Computed values

HCl on beta-Si3N4 (0001) having 6.0 OH/nm² plus 6.0 NH/nm², adsorbed without dissociation, 0.67/nm²
functional: ωB97M-V//r2SCAN+rVV10
remark: not checked against measurements; the surface is metastable, as it has a lower form
adsorption energy (negative if bound): -0.28 eV

Si(nPr)(OMe)3 adsorbed on amorphous HfO2 with 6.7 OH per nm², adsorbed without dissociation, 0.42/nm²
functional: ωB97M-V//r2SCAN+rVV10
remark: not checked against measurements; one small patch, and a learned potential made the glass
adsorption energy (negative if bound): -1.67 eV

Al(CH3CH(CH2)CH3)2Cl adsorbed on Al-terminated RuAl(100)
functional: RPBE//rev-vdW-DF2
remark: the same calculation in rev-vdW-DF2 missed its lab check
adsorption energy (negative if bound): -0.46 eV
formation energy (against Al(s), CH4(g), HCl(g) and H2(g)): 4.78 eV

Sn(NMe2)4 adsorbed on α-cristobalite SiO2(101) with 2.4 OSiMe3 and 2.4 OH per nm², adsorbed without dissociation, 0.61/nm²
functional: RPBE-D3//r2SCAN+rVV10
remark: not checked against measurements; one of several forms of this termination; at best metastable, as a reacted form is lower in r2SCAN+rVV10
adsorption energy (negative if bound): -0.69 eV

F2–graphene adsorption complex (freestanding sheet), adsorbed without dissociation, 0.77/nm²
functional: r2SCAN+rVV10
remark: not checked against measurements; at best metastable, as a reacted form is lower in r2SCAN+rVV10
adsorption energy (negative if bound): -0.27 eV

substrate-free MoS2 monolayer with sulfur vacancies on 1/16 of its top-face S sites and adsorbed SiH2Cl2, adsorbed without dissociation, 0.72/nm²
functional: HSE06-D3//r2SCAN+rVV10
remark: not checked against measurements
adsorption energy (negative if bound): -0.58 eV

hexafluorobutadiene adsorbed on bare CoSi2(111), ending in a Si-Co-Si trilayer, adsorbed without dissociation, 0.91/nm²
functional: rev-vdW-DF2
remark: not checked against measurements; at best metastable, as a reacted form is lower in r2SCAN+rVV10
adsorption energy (negative if bound): -1.44 eV

TaCl5 adsorbed on the bare (111) facet of Rh, adsorbed without dissociation, 1.01/nm²
functional: vdW-DF2
remark: the same calculation in r2SCAN+rVV10 missed its lab check
adsorption energy (negative if bound): -1.61 eV

AlCl3 adsorbed on fluorinated monoclinic ZrO2(001), with 7.5 bridging F per nm², coverage 0.93 per nm², intact
functional: HSE06-D3//r2SCAN+rVV10
remark: not checked against measurements; counts from the monomer, though the vapour can be largely dimers
adsorption energy (negative if bound): -2.45 eV

BuPO3H2 adsorbed on TiN(111), with a full layer of NH in the places of the next N, adsorbed without dissociation, 0.68/nm²
functional: r2SCAN+rVV10
remark: not checked against measurements; an idealized termination
adsorption energy (negative if bound): -1.01 eV

AlCl3 adsorbate on Si(111) with a complete Si–OH termination layer, adsorbed without dissociation, 0.87/nm²
functional: CCSD(T)-corrected RPA+rSE//r2SCAN+rVV10
remark: not checked against measurements; an idealized termination; counts from the monomer, though the vapour can be largely dimers
adsorption energy (negative if bound): -1.83 eV

GeH2 on the hydroxylated (0001) face of alpha-phase Al2O3 bearing 15.3 bridging OH nm⁻², adsorbed without dissociation, 0.73/nm²
functional: rev-vdW-DF2//r2SCAN+rVV10
remark: not checked against measurements
adsorption energy (negative if bound): -1.49 eV

SiF4 adsorbed on hydroxylated hexagonal La2O3(0001), with 10.0 OH per nm², coverage 0.83 per nm², intact
functional: r2SCAN+rVV10
remark: not checked against measurements; one of several forms of this termination; the surface is metastable, as it has a lower form; a bond of the surface opens
adsorption energy (negative if bound): -2.55 eV

Ru(tmm)(CO)3 adsorbed on Ru(0001) precovered with 5.0 O per nm², 1.59 nm² cell, tmm: trimethylenemethane
functional: rev-vdW-DF2
remark: this method missed its lab check on clean surfaces
adsorption energy (negative if bound): -2.58 eV

NH3 adsorbed on a bare TaC(100) slab, adsorbed without dissociation, 0.78/nm²
functional: vdW-DF2
remark: the same calculation in r2SCAN+rVV10 missed its lab check
adsorption energy (negative if bound): -0.97 eV

CF2 adsorbed on hydroxylated β-Ga2O3(010), with 5.8 terminal OH and 5.8 bridging OH per nm², coverage 0.73 per nm², intact
functional: RPBE-D3//r2SCAN+rVV10
remark: not checked against measurements; at best metastable, as a reacted form is lower in r2SCAN+rVV10; a bond of the surface opens
adsorption energy (negative if bound): -1.36 eV

HfF4/H(1 ML, fcc)/Co(0001), adsorbed without dissociation, 1.19/nm²
functional: rev-vdW-DF2
remark: not checked against measurements
adsorption energy (negative if bound): -0.28 eV

RuCp2 adsorbed on bare bixbyite In2O3(111), coverage 0.56 per nm², intact
functional: RPBE-D3//r2SCAN+rVV10
remark: not checked against measurements
adsorption energy (negative if bound): -0.87 eV

AlI3 adsorbate on the Al/Sc-terminated Al3Sc(111) facet
functional: RPBE//rev-vdW-DF2
remark: the same calculation in rev-vdW-DF2 missed its lab check
adsorption energy (negative if bound): -1.27 eV
formation energy (against Al(s), HI(g) and H2(g)): -3.95 eV

HexSH adsorbed on bare W(110), adsorbed without dissociation, 0.88/nm²
functional: vdW-DF2
remark: the same calculation in r2SCAN+rVV10 missed its lab check; at best metastable, as a reacted form is lower in r2SCAN+rVV10
adsorption energy (negative if bound): -1.25 eV

SiBr4 on Si-terminated tetragonal MoSi2(112)
functional: r2SCAN+rVV10//rev-vdW-DF2
remark: the same calculation in rev-vdW-DF2 missed its lab check
adsorption energy (negative if bound): -0.56 eV
formation energy (against HBr(g), SiH4(g) and H2(g)): -3.69 eV

acetic acid adsorbed on Ge(100)-(2×1), with one OH and one H on each dimer, and every OH on the same side of the row, adsorbed without dissociation, 0.78/nm²
functional: ωB97M-V//r2SCAN+rVV10
remark: not checked against measurements
adsorption energy (negative if bound): -0.87 eV

hexafluorobutadiene adsorbed on AlN(0001), with NH2 on three in four of the top Al atoms and NH3 on the rest, coverage 1.00 per nm², intact
functional: HSE06-D3//r2SCAN+rVV10
remark: not checked against measurements; the slab has an unscreened polarization field; at best metastable, as a reacted form is lower in r2SCAN+rVV10
adsorption energy (negative if bound): -0.37 eV

thiophene adsorbed on bare cubic TaN(100), distorted, adsorbed without dissociation, 0.65/nm²
functional: r2SCAN+rVV10
remark: this method missed its lab check; the thin slab distorts; the surface is metastable, as it has a lower form
adsorption energy (negative if bound): -2.71 eV